{"formula": "Ta4Se7S", "sg": "Cm", "xc": "MS-PBEl", "remark": "doubtful: it includes the strain energy of another functional's geometry", "excess enthalpy over a mechanical mixture of R-3m TaS₂ and R-3m TaSe₂ [meV per atom]": 0.424}